## (100)-oriented PtRhW surface (I4mm), 4.1-Å-thick slab
MS-PBEl results
remark: doubtful: it includes the strain energy of another functional's geometry
surface energy: 2.84 J/m2

## (100)-oriented Cu4Pt2Co surface (Immm), 6.7-Å-thick slab
DFT (r2SCAN) results
surface energy: 1.94 J/m2

## (100)-oriented NiCoSi2 surface (P21), 13.2-Å-thick slab
PET-OMat-S (machine-learned potential) results
surface energy: 1.66 J/m2

## (010)-oriented VZrS4 surface (Pc), 12.0-Å-thick slab
SevenNet-l3i5 (machine-learned potential) results
surface energy: 0.67 J/m2

## (100)-oriented Ga2NiRhLa surface (P4/nmm), 6.4-Å-thick slab
DFT (r2SCAN) results
surface energy: 1.40 J/m2

## (010)-oriented AuAgK2S2 surface (C2/m), 12.6-Å-thick slab
DFT (LDA) results
remark: doubtful: it includes the strain energy of another functional's geometry
surface energy: 0.27 J/m2

## (110)-oriented AlPd4Sc5 surface (P4/mmm), 4.6-Å-thick slab
DFT-PBEsol results
surface energy: 1.35 J/m2

## (100)-oriented In3Zr surface (I4/mmm), 6.3-Å-thick slab
DFT-PBEsol results
surface energy: 1.29 J/m2

## (100)-oriented Co4ScSb2 surface (P42/mnm), 7.3-Å-thick slab
HSEsol results
remark: doubtful: it includes the strain energy of another functional's geometry
surface energy: 1.15 J/m2

## (110)-oriented RhZrHf4 surface (P4/mmm), 9.1-Å-thick slab
DFT-PBEsol results
surface energy: 1.79 J/m2

## (010)-oriented ordered Cd0.25Hg0.25Zn0.5Te surface (Cm), 4.4-Å-thick slab
hybrid DFT (HSE06) results
surface energy: 0.15 J/m2

## (0001)-oriented Pt3V surface (P63/mmc), 4.5-Å-thick slab
MEAM (force field) results
surface energy: 1.94 J/m2

## (100)-oriented ordered Mg0.4Cd0.6Se0.4Te0.6 surface (Imm2), 8.9-Å-thick slab
DFT-PBEsol results
remark: doubtful: the cells may differ in a second way, such as a distortion that only some of them made, so their differences needn't come from the stated change
surface energy: 0.31 J/m2

## (100)-oriented Cu2SiTe3 surface (Imm2), 4.2-Å-thick slab
vdW-DF3-opt1 results
remark: doubtful: it includes the strain energy of another functional's geometry
surface energy: 0.44 J/m2

## (101)-oriented In2Ir3V surface (P4/mmm), 8.4-Å-thick slab
vdW-DF-cx results
remark: doubtful: it includes the strain energy of another functional's geometry
surface energy: 2.42 J/m2

## (11-20)-oriented ordered Hf0.25Ti0.75As0.5P0.5 surface (P3m1), 8.9-Å-thick slab
optB88-vdW results
remark: doubtful: it includes the strain energy of another functional's geometry
surface energy: 1.85 J/m2